{"compound": "NbFe2Rh3", "space_group": "P4/mmm", "method": "r2SCAN", "remark": "the magnetic order is undecided", "largest atomic magnetic moment [Bohr magnetons]": 3.11, "volume magnetization μ0M [T]": 0.00, "unsigned degree of spin polarisation at EF [%]": 0.00, "energy by which FM order is favored over the best competing order [meV per magnetic atom]": -1}
{"compound": "ZnV5(PO4)4", "space_group": "C2/m", "method": "r2SCAN+U", "largest atomic magnetic moment [Bohr magnetons]": 2.18, "volume magnetization μ0M [T]": 0.00, "energy by which FM order is favored over the best competing order [meV per magnetic atom]": -189}
{"compound": "alpha-MnS", "method": "r2SCAN+rVV10", "largest atomic magnetic moment [Bohr magnetons]": 4.28, "volume magnetization μ0M [T]": 0.00, "energy by which FM order is favored over the best competing order [meV per magnetic atom]": -122.6, "measured": "ordered moment 5 μB (α, for Mn, 4.2 K)"}
{"compound": "Ba3Fe2B4C4AsP", "space_group": "Aea2", "method": "r2SCAN", "largest atomic magnetic moment [Bohr magnetons]": 2.70, "volume magnetization μ0M [T]": 0.00, "unsigned degree of spin polarisation at EF [%]": 0.00, "energy by which FM order is favored over the best competing order [meV per magnetic atom]": -275.8}
{"compound": "CrMoO4", "space_group": "I41md", "method": "r2SCAN+U", "largest atomic magnetic moment [Bohr magnetons]": 2.41, "volume magnetization μ0M [T]": 0.73, "energy by which FM order is favored over the best competing order [meV per magnetic atom]": 18}
{"compound": "Ti3Mn3N", "space_group": "Fd-3m", "method": "PBEsol", "largest atomic magnetic moment [Bohr magnetons]": 0.47, "volume magnetization μ0M [T]": 0.00, "unsigned degree of spin polarisation at EF [%]": 0.00, "energy by which FM order is favored over the best competing order [meV per magnetic atom]": -4}
{"compound": "BaBiCuF7", "space_group": "P1", "method": "r2SCAN", "largest atomic magnetic moment [Bohr magnetons]": 0.75, "volume magnetization μ0M [T]": 0.00, "energy by which FM order is favored over the best competing order [meV per magnetic atom]": -12}
{"compound": "ScFe", "space_group": "P21/m", "method": "r2SCAN", "remark": "the magnetic order is undecided", "largest atomic magnetic moment [Bohr magnetons]": 2.49, "volume magnetization μ0M [T]": 0.49, "unsigned degree of spin polarisation at EF [%]": 13, "energy by which FM order is favored over the best competing order [meV per magnetic atom]": 2}
{"compound": "CuHgO2", "space_group": "C2/m", "method": "r2SCAN+U", "largest atomic magnetic moment [Bohr magnetons]": 0.65, "volume magnetization μ0M [T]": 0.00, "energy by which FM order is favored over the best competing order [meV per magnetic atom]": -22}
{"compound": "Sr2YMnO5", "space_group": "P21/m", "method": "r2SCAN+U", "largest atomic magnetic moment [Bohr magnetons]": 3.17, "volume magnetization μ0M [T]": 0.00, "energy by which FM order is favored over the best competing order [meV per magnetic atom]": -13}
{"compound": "ZnMnCrTe3", "space_group": "P3m1", "method": "r2SCAN+rVV10", "remark": "the magnetic order is undecided", "largest atomic magnetic moment [Bohr magnetons]": 4.39, "volume magnetization μ0M [T]": 0.29, "unsigned degree of spin polarisation at EF [%]": 0.00, "energy by which FM order is favored over the best competing order [meV per magnetic atom]": -57}
{"compound": "Fe6AlSi", "space_group": "P4/mmm", "method": "r2SCAN", "largest atomic magnetic moment [Bohr magnetons]": 2.71, "volume magnetization μ0M [T]": 1.79, "unsigned degree of spin polarisation at EF [%]": 41, "energy by which FM order is favored over the best competing order [meV per magnetic atom]": 113, "measured": "Fe3Al0.5Si0.5 (alloy): saturation moment per atom 1.38 μB (10 K, spontaneous magnetisation, vibrating sample magnetometer)"}